Task: estimate the r2SCAN meta-GGA result for Ga3Al13 (Amm2).
Answer: shear modulus 27.7 GPa, Young's modulus 75.1 GPa, Poisson ratio 0.35, density 3.61 g/cm³, hydrostatic bulk modulus 85.6 GPa and universal anisotropy index 0.21